compound & space group & system & theory & remark & highest phonon wavenumber at q = 0 (without LO–TO splitting) [cm-1] \\
\hline
Na2PbSe2O8 & R-3m & - & r²SCAN & without LO-TO splitting & 880 \\
KRbBi2S4 & C2 & - & r²SCAN & without LO-TO splitting & 294 \\
RhIr$_2$V & P4/mmm, tetragonal & (110)-plane biaxial strain: +2% & BEEF-vdW & without LO-TO splitting & 197 \\
IrC & P6$_3$/mmc, hexagonal & at the lattice parameters of IrB & r²SCAN & doubtful; without LO-TO splitting & 84 \\
SnBaTe$_2$ & R$\bar{3}$m, rhombohedral & - & PET-OMat-S (machine-learned potential) & without LO-TO splitting & 109 \\
Zr$_3$S$_2$Se$_4$ & R3, rhombohedral & at p = 1.5 GPa & SevenNet-l3i5+D3(BJ) (machine-learned potential) & without LO-TO splitting & 335 \\
LaIrGa5 & P4/mmm & - & r²SCAN & without LO-TO splitting & 223 \\
Zr3CuAu2Ga3Sn3 & P-1 & - & GGA-PBEsol & without LO-TO splitting & 227 \\
RhPdYGe$_2$ & I$\bar{4}$m2, tetragonal & - & PET-OMat-S (machine-learned potential) & without LO-TO splitting & 255 \\
BaSiP$_2$O$_8$ & C2/m, monoclinic & at p = 6 GPa & r²SCAN & without LO-TO splitting & 1234 \\
MoPt3 & I4/mmm & - & HSE06 & without LO-TO splitting & 190 \\
GaCe$_3$N & Pm$\bar{3}$m, cubic & - & GGA-PBEsol & without LO-TO splitting & 417 \\
Al$_4$Co$_5$Si & P4/mmm, tetragonal & - & HSE06 & doubtful; without LO-TO splitting & 392 \\
TaAlO$_4$ & Cmmm, orthorhombic & - & GGA-PBEsol & without LO-TO splitting & 838 \\
Sn$_3$Zr$_2$S$_{10}$ & P$\bar{3}$m1, trigonal & - & HSE06+D3(BJ) & without LO-TO splitting & 378 \\
NiTiSi$_4$ & R$\bar{3}$m, rhombohedral & +1.5% [11$\bar{2}$0] uniaxial strain & PET-OMat-S (machine-learned potential) & without LO-TO splitting & 390 \\